First-principles data

| formula | symmetry | functional | result |
|---|---|---|---|
| Fe5SiC | Cmc2_1 | r²SCAN | average Fe Bader charge 0.31 e; average Si Bader charge -0.25 e; average C Bader charge -1.30 e |
| Mg5TiRh6 | Cmmm | r²SCAN | ε′(633 nm) -0.94; imaginary permittivity ε″ at 633 nm 19 |
| Hf2Ni2InBi | I-42d | r2SCAN shifted to the HSE06 gap+SOC | static index of refraction (electronic only) 4.66; high-frequency dielectric constant ε∞ 21.7; real refractive index (589 nm) 4.57; optical birefringence (λ → ∞) 0.022; 589 nm birefringence 0.186; direct absorption edge (α = 1 μm⁻¹) 0.78 eV |
| NaTcF6 | P312 | r²SCAN | magnetization M 0.00 μB per atom |